First-principles data

Task: estimate the vdW-DF3-opt1 result for neutral H at an interstitial site (Hᵢ) in AuZn in P2₁3 (32 atoms per supercell).
Answer: density of states within about 0.4 eV of the Fermi level 0.208 states/eV per atom

Task: estimate the rVV10 result for a sheet of ZrSn₂S₆ in P3̄1m (number of layers: 1).
Answer: electron affinity 6.2 eV